monoclinic CuMgS$_2$(100) (space group C2/m), thickness t = 10.0 Å | GGA-PBEsol | mean distance to the nearest neighbour 2.353 Å | distance between the film's outermost nuclei 8.605 Å | shortest distance between two atoms 2.294 Å
orthorhombic WMoN$_2$(110) (space group Pmm2), thickness t = 5.0 Å | GGA-PBEsol | mean distance to the nearest neighbour 2.064 Å | distance between the film's outermost nuclei 3.824 Å | shortest distance between two atoms 2.013 Å
rock-salt YbS(001) (space group Fm$\bar{3}$m), thickness t = 14.1 Å | r²SCAN (remark: doubtful) | mean distance to the nearest neighbour 2.747 Å | shortest distance between two atoms 2.699 Å
monoclinic CaC$_2$-II(010), thickness t = 6.1 Å | GGA-PBEsol | mean distance to the nearest neighbour 1.660 Å | distance between the film's outermost nuclei 4.758 Å | shortest distance between two atoms 1.259 Å